DFT results

We ran r2SCAN on Ag6SnSb in P4/mmm and found that its theoretical energy band gap is 0.0 eV.
We ran HSE06 on a CeNiSb2(101) slab in P4/nmm (11.8 Å slab) and found that its theoretical energy band gap is 0.0 eV.
We ran HSE06 on a (111)-oriented slab of CmPd3 (thickness ≈ 7 Å, Hf substituted for the outermost Cm) and found that its theoretical energy band gap is 0.0 eV.
We ran HSE06 on a (11-20)-oriented slab of Y2PtTe (ca. 10 Å thick, in the ordered crystal's own setting, outermost Pt sites occupied by Ir) and found that its theoretical energy band gap is 0.0 eV.
When a CuBO2(110) slab in I-42d (9.1 Å slab) is calculated with r2SCAN+D3(BJ)-ATM, the theoretical energy band gap is 1.6 eV.
When a 2D sheet of HgSe (mercuric selenide) in Pnma (2-layer) is calculated with HISS, the theoretical energy band gap is 1.6 eV. In experiments on bulk HgSe (F-43m), the band gap is 0.0 eV (zero-gap material).
When a Ta3Mo(100) slab in I4/mmm (6.9 Å slab) is calculated with HSE06, the theoretical energy band gap is 0.0 eV.
We ran HSE06 on YBiS in P4/nmm (remark: doubtful) and found that its theoretical energy band gap is 0.3 eV.